DFT results

PW91 gives a film with its surfaces parallel to the (10-10) planes of indium arsenide (InAs) (approximately 8 Å thick) an ionization potential of 4.96 eV.

As measured, GaS (P63/mmc) has an ionisation energy of 6.5 eV. PBE+D3(BJ) predicts that a nanosheet of gallium(II) sulfide (GaS) (No. 166) (thickness 1 layer) has an ionization potential of 6.22 eV.